Calculated properties

Within rev-vdW-DF2, an ordered monolayer of the carboxylic acid C9H18O2 (R-COOH → RCOO* + ½ H2, R = octyl) on bare TiN(100) (3.74 molecules per nm², 1 per cell) (remark: this kind of calculation missed its lab check) is found to have a d$_{SAM}$ (top uncoated-surface atom to top adsorbate atom, excl. H) of 9.5 Å.
An ordered monolayer of the phosphonic acid C11H23O3P (R-PO(OH)2 → RPO3H* + ½ H2, R = undec-10-enyl) on bare Cu(111) (4.55 molecules per nm², 1 per cell) was studied in rev-vdW-DF2 (remark: this kind of calculation missed its lab check), where its d$_{SAM}$ (top uncoated-surface atom to top adsorbate atom, excl. H) equals 14.3 Å.
An ordered monolayer of the sulfonic acid C8H18O3S (R-SO3H → RSO3* + ½ H2, R = octyl) on bare Ru(0001) (3.17 molecules per nm², 1 per cell) was studied in rev-vdW-DF2 (remark: this kind of calculation missed its lab check), where its d$_{SAM}$ (top uncoated-surface atom to top adsorbate atom, excl. H) equals 9.5 Å.
Within rev-vdW-DF2, an ordered monolayer of the phosphonic acid C12H24F3O3P (R-PO(OH)2 → RPO3H* + ½ H2, R = 12,12,12-trifluorododecyl) on bare Mo(110) (4.77 molecules per nm², 1 per cell) (remark: this kind of calculation missed its lab check) is found to have a d$_{SAM}$ (top uncoated-surface atom to top adsorbate atom, excl. H) of 17.3 Å.